TASK on r²SCAN geometries run on heavily arsenic-doped β-Ga2O3 (C2/m) with dopants occupying 8.33% of the gallium sites (3.2×10²¹ atoms/cm³), periodic array of neutral dopants, site beside 6 O, at the undoped r2SCAN lattice, site symmetry m, no spin-orbit coupling (remark: not checked against measurements) finished: mean energy of the As p level in the conduction band above the valence band edge = 7.37 eV, bottom of the As p level in the conduction band (above the valence band edge) = 6.44 eV, highest energy of the As p-derived level in the conduction band, above the VBM = 8.73 eV, occupation of the As p level in the conduction band = 0.0 %, share on As of the As p level in the conduction band = 30 %